According to r2SCAN+U, V3Sr4O10 in Immm, #71 has a net magnetic moment μ of 0.00 μB per atom.
At the DFT-r2SCAN level, ZnCaSi2N4 in I-4, #82 shows a mean phonon frequency ⟨ω⟩ for Ca atoms of 248 1/cm, a mean phonon frequency ⟨ω⟩ for Zn atoms of 153 1/cm, a mean phonon frequency ⟨ω⟩ for Si atoms of 523 1/cm and a mean phonon frequency ⟨ω⟩ for N atoms of 597 1/cm.